* single Mo adatom on a single pseudomorphic layer of Nb on W(110): r²SCAN+rVV10 (remark: the added element's arrangement is assumed) shortest adatom–Nb bond length at the global-minimum site 2.46 Å, height h at the preferred adsorption site, above the top atom of the clean surface 1.83 Å, QTAIM (Bader) charge at the minimum-energy site -0.47 e, abs(μ_spin) on the adatom (Hirshfeld, lowest site) 0.00 μB
* single W adatom on a single pseudomorphic layer of Nb on Ta(110): r²SCAN+rVV10 (remark: the added element's arrangement is assumed) nearest Nb neighbor distance in the transition-state geometry of the most favorable hop 2.38 Å, Δz from the clean surface's topmost atom, at the saddle point of the hop with the lowest activation energy 1.75 Å, Bader charge at the saddle point of the lowest-barrier hop -0.58 e, adatom spin moment magnitude (Hirshfeld) at the lowest-barrier hopping saddle point 0.00 μB
* single Ru adatom on a single pseudomorphic layer of Nb on Mo(110): r²SCAN+rVV10 (remark: the added element's arrangement is assumed) shortest adatom–Nb bond length at the global-minimum site 2.41 Å, height h at the preferred adsorption site, above the top atom of the clean surface 1.81 Å, QTAIM (Bader) charge at the minimum-energy site -0.91 e, abs(μ_spin) on the adatom (Hirshfeld, lowest site) 0.00 μB